Simulation summary

gaseous CHF=CF, name: 1,2-difluorovinyl radical by r2SCAN-D4//ωB97X-D3(BJ) (remark: a ground state's spin is unsure) -> first adiabatic ionization energy 9.88 eV
the reaction Ru(C6H6)(chd)* → Ru(C6H6)* + chd* on Ru(0001) precovered with 7.5 O per nm², 1.59 nm² cell, chd: 1,3-cyclohexadiene by RPBE//rev-vdW-DF2 (remark: the clean surface's value is doubtful; it binds differently on the clean surface) -> ΔE_TS relative to the clean surface (gas-phase reference for both) 2.47 eV